{"compound": "monoclinic rubidium magnesium thorium telluride (Rb2MgThTe4)", "space_group": "P2/m, #10", "method": "hybrid DFT (HSE06)", "calculated E_g (direct) [eV]": 1.83, "calculated energy gap including spin-orbit interaction [eV]": 1.63, "calculated minimum vertical band gap in the presence of SOC [eV]": 1.63}
{"compound": "SrCuScSe3", "space_group": "Cmcm", "method": "hybrid DFT (HSE06)", "calculated E_g (direct) [eV]": 1.82, "calculated energy gap including spin-orbit interaction [eV]": 1.50}